Al3P2As in P3m1, No. 156 by MS2 → formation energy from the elements -0.7 eV/atom
HfWSi4 in P2/c, No. 13 by PBEsol → formation energy from the elements -0.5 eV/atom
Hf2MoMnAl2 in Amm2, No. 38 by PET-OMat-S (machine-learned potential) → formation energy from the elements -0.3 eV/atom
ordered Ta0.4Nb0.6N in P-6m2, No. 187 by PET-OMat-S (machine-learned potential) → formation energy from the elements -1.2 eV/atom
In4Al2P3Sb3 in P3m1, No. 156 by LAK (remark: doubtful: it includes the strain energy of another functional's geometry) → formation energy from the elements -0.3 eV/atom
BaSrNbZrO6 in Pmmm by r2SCAN → formation energy from the elements -3.4 eV/atom
ordered CuGa0.5Al0.5O2 in P-3m1, No. 164 by PBE → formation energy from the elements -1.7 eV/atom
SnCdO2 in P4mm, No. 99 by r2SCAN+D3(BJ) → formation energy from the elements -1.1 eV/atom